DFT results

Heusler Co2VSi, double counting: fixed, kelvin: 600 by r²SCAN+DMFT at 600 K with a fixed double counting => percentage of magnetic-ion-derived states at the poorer edge of the DMFT gap E_g, reported as 0 if E_g is zero or set by a wide band 0.00 %
FeCoP (Pnma), double counting: fixed, kelvin: 600 by r²SCAN+DMFT at 600 K with a fixed double counting => percentage of magnetic-ion-derived states at the poorer edge of the DMFT gap E_g, reported as 0 if E_g is zero or set by a wide band 0.00 %
ScFeGe (P-62m), double counting: fixed, kelvin: 600 by r²SCAN+DMFT at 600 K with a fixed double counting => percentage of magnetic-ion-derived states at the poorer edge of the DMFT gap E_g, reported as 0 if E_g is zero or set by a wide band 0.00 %
Sc5ZrCo4 (P4/mmm), double counting: fixed, kelvin: 600 by r²SCAN+DMFT at 600 K with a fixed double counting => percentage of magnetic-ion-derived states at the poorer edge of the DMFT gap E_g, reported as 0 if E_g is zero or set by a wide band 0.00 %
orthorhombic Mn3Pd5 (Cmmm, No. 65), double counting: fixed, kelvin: 600 by r²SCAN+DMFT at 600 K with a fixed double counting => percentage of magnetic-ion-derived states at the poorer edge of the DMFT gap E_g, reported as 0 if E_g is zero or set by a wide band 0.00 %
Co2B (I4/mcm), double counting: fixed, kelvin: 600 by r²SCAN+DMFT at 600 K with a fixed double counting => percentage of magnetic-ion-derived states at the poorer edge of the DMFT gap E_g, reported as 0 if E_g is zero or set by a wide band 0.00 %
cubic FeIr (Pm-3m, No. 221), double counting: fixed, kelvin: 1200 by r²SCAN+DMFT at 1200 K with a fixed double counting => percentage of magnetic-ion-derived states at the poorer edge of the DMFT gap E_g, reported as 0 if E_g is zero or set by a wide band 0.00 %
Fe5Ga2Si (I4/mmm), double counting: fixed, kelvin: 600 by r²SCAN+DMFT at 600 K with a fixed double counting => percentage of magnetic-ion-derived states at the poorer edge of the DMFT gap E_g, reported as 0 if E_g is zero or set by a wide band 0.00 %